[rSCAN] HgY [Pm-3m, No. 221]: electronic density of states near the Fermi level (within about 0.2 eV) = 0.840 states/eV per atom, mean carrier speed at the Fermi energy = 4.379 10⁵ m/s
[DFT-PBEsol] AuPd [R-3m, No. 166], +0.75% biaxial strain in the (0001) plane: electronic density of states near the Fermi level (within about 0.2 eV) = 0.659 states/eV per atom, mean carrier speed at the Fermi energy = 5.029 10⁵ m/s, E_strained − E_unstrained = 1.453 meV/atom, avg. in-plane stress (+ = tension) = 1.937 GPa
[RPBE] FeNi2Pt [Cmmm, No. 65]: electronic density of states near the Fermi level (within about 0.2 eV) = 1.017 states/eV per atom, mean carrier speed at the Fermi energy = 2.809 10⁵ m/s, spin polarization near the Fermi level = -61.43 %, maximum local spin moment = 2.957 Bohr magnetons
[DFT-r2SCAN] Co2Fe3Ni [P-3m1, No. 164], +2.25% biaxial strain in the (0001) plane: electronic density of states near the Fermi level (within about 0.2 eV) = 1.079 states/eV per atom, spin polarization near the Fermi level = -75.79 %, maximum local spin moment = 3.060 Bohr magnetons
[DFT-PBEsol] LuSmTe2 [R-3m, No. 166]: electronic density of states near the Fermi level (within about 0.2 eV) = 2.195 states/eV per atom, mean carrier speed at the Fermi energy = 1.083 10⁵ m/s, spin polarization near the Fermi level = 82.55 %, maximum local spin moment = 5.585 Bohr magnetons
[DFT-PBEsol] ordered Sn0.1Ge0.9 [Imm2, No. 44], +1.6% uniaxial strain along [001]: electronic density of states near the Fermi level (within about 0.2 eV) = 0.037 states/eV per atom, E_strained − E_unstrained = 1.450 meV/atom, uniaxial stress (+ tensile, − compressive) = 1.321 GPa
[DFT-r2SCAN] Al3Co [P4/mmm, No. 123]: electronic density of states near the Fermi level (within about 0.2 eV) = 0.396 states/eV per atom, mean carrier speed at the Fermi energy = 6.269 10⁵ m/s
[LAK] AgCuRu [P3m1, No. 156], on the lattice of AgCuAl: electronic density of states near the Fermi level (within about 0.2 eV) = 0.910 states/eV per atom, mean carrier speed at the Fermi energy = 3.744 10⁵ m/s